First-principles data

[r2SCAN+rVV10] (101)-oriented alpha-cristobalite SiO2 with 4.9 Q3 Si-OH surface sites per nm², gain peak (mostly the O-H stretch of weakly hydrogen-bonded OH bonded to Si) in the infrared difference spectrum (after less before, reacting groups only, field normal to the surface, 20 cm-1 line width) of the step O-SiMe3* + Al2Me6 → O-Al2Me5* + SiMe4 (earlier: SiMe3(NMe2) binds at O-H and loses NMe2 as HNMe2), computational cell 1.6 nm² in area (remark: such values missed their lab check in r2SCAN+rVV10; the product may have lower forms): harmonic normal-mode frequency = 3713 cm-1